DFT results

- In4SrY3 (P4/mmm, tetragonal), neutral point defect Va_{Sr}, 32-atom cell, chemical potentials of the pure elements: PET-OMAD-S (machine-learned potential) defect formation energy 1.53 eV
- BMg3N3 (P63/m, hexagonal), neutral point defect Va_{Mg}, 28-atom cell, chemical potentials of the pure elements: PBEsol defect formation energy 5.11 eV
- AuBaGa (P213, cubic), neutral point defect Va_{Ba}, 24-atom cell, chemical potentials of the pure elements: PBEsol defect formation energy 2.76 eV
- AgIn4 (I4/mmm, tetragonal), neutral point defect Va_{Ag}, supercell size: 25 atoms, chemical potential limit: Ag-rich: LDA (remark: doubtful: it includes the strain energy of another functional's geometry) defect formation energy 0.18 eV
- Cu2GeLaSi (I4mm, tetragonal), neutral point defect Va_{Si}, 25-atom cell, chemical potentials of the pure elements: r2SCAN+SOC (remark: doubtful: it includes the strain energy of another functional's geometry) defect formation energy 2.33 eV
- Ga3Zn7 (P-1, triclinic), neutral point defect Va_{Zn} (site 3 of 4), supercell size: 30 atoms, chemical potential limit: Ga-rich: HSE06 (remark: doubtful: it includes the strain energy of another functional's geometry) defect formation energy 0.26 eV
- Ag2Si4Y3 (C2/m, monoclinic), neutral point defect Si_{i}, 27-atom cell, chemical potentials of the pure elements: r2SCAN defect formation energy 1.68 eV
- PdSnU (P63/mmc, hexagonal), neutral point defect Va_{Sn}, 36-atom cell, chemical potentials of the pure elements: LDA (remark: doubtful: it includes the strain energy of another functional's geometry) defect formation energy 2.53 eV
- As4Ga5InP2 (Pmm2, orthorhombic), neutral point defect Va_{As} (site 4 of 4), 24-atom cell, chemical potentials of the pure elements: r2SCAN defect formation energy 2.77 eV
- CuLaSrTe3 (P-1, triclinic), neutral point defect Cu_{La}, 36-atom cell, chemical potentials of the pure elements: r2SCAN+D3(BJ) (remark: doubtful: it includes the strain energy of another functional's geometry) defect formation energy 6.15 eV
- Pt2SSe5V, neutral point defect Va_{Se} (site 5 of 5) in a sheet, 27-atom cell, chemical potentials of the pure elements: GAM (remark: doubtful: it includes the strain energy of another functional's geometry) defect formation energy 0.11 eV
- Mo5N8V3 (P2/m, monoclinic), neutral point defect Va_{N} (site 3 of 4), 32-atom cell, chemical potentials of the pure elements: MACE-MPA-0 (machine-learned potential) defect formation energy 1.80 eV
- GaSi2Ta5 (I4/mcm, tetragonal), neutral point defect Va_{Ta} (4-fold site), 32-atom cell, chemical potentials of the pure elements: HSE06 (remark: doubtful: it includes the strain energy of another functional's geometry) defect formation energy 4.13 eV
- MoIr7 (Fm-3m), neutral Ir vacancy (next to 10 Ir and 2 Mo), 32-atom cell, Ir-rich: HSE06 (remark: doubtful: it includes the strain energy of another functional's geometry) defect formation energy 2.93 eV
- Ba3MgO (Pm-3m, cubic), neutral point defect Va_{O}, 40-atom cell, chemical potentials of the pure elements: r2SCAN (remark: doubtful: it includes the strain energy of another functional's geometry) defect formation energy 6.52 eV
- Sr3HfAl2O9 (P-3m1), neutral O vacancy (next to 1 Al and 1 Hf), 45-atom cell, from the pure elements: r2SCAN (remark: doubtful) defect formation energy 0.05 eV
- Sn2Ge6Se7Te (Pm), neutral Ge vacancy (site 6 of 6), 32-atom cell, from the pure elements: r2SCAN+rVV10+SOC (remark: doubtful: it includes the strain energy of another functional's geometry) defect formation energy 1.37 eV
- half-Heusler BiPdYb, neutral point defect Pd_{i}, 24-atom cell, chemical potentials of the pure elements: HSE06 (remark: doubtful: it includes the strain energy of another functional's geometry) defect formation energy -0.61 eV
- Ti4VAl2C3 (R3m), neutral Ti vacancy (site 3 of 4), 40-atom cell, from the pure elements: SevenNet-0 (machine-learned potential) defect formation energy 4.20 eV
- Al3GaSc12 (P4/mmm, tetragonal), neutral point defect Va_{Sc} (site 5 of 5), 32-atom cell, chemical potentials of the pure elements: SevenNet-l3i5 (machine-learned potential) defect formation energy 1.30 eV
- C2Ge2TiV3 (P3m1, trigonal), neutral point defect Ge_{V} (site 2 of 3), 32-atom cell, chemical potentials of the pure elements: r2SCAN defect formation energy 4.92 eV
- Ge6S3SeTe2 (P1, triclinic), neutral point defect Va_{S} (5-fold site), 24-atom cell, chemical potentials of the pure elements: HSE06 (remark: doubtful: it includes the strain energy of another functional's geometry) defect formation energy 1.58 eV
- Pt3Se6TaTe2 (P3m1, trigonal), neutral point defect Te_{Pt} (site 3 of 3), 36-atom cell, chemical potentials of the pure elements: PET-OMat-S (machine-learned potential) (remark: doubtful: it includes the strain energy of another functional's geometry) defect formation energy 1.81 eV
- Pd4Sb4Zr3 (I-42m, tetragonal), neutral point defect Va_{Zr} (site 1 of 2), 33-atom cell, chemical potentials of the pure elements: PET-OMat-S (machine-learned potential) defect formation energy 3.00 eV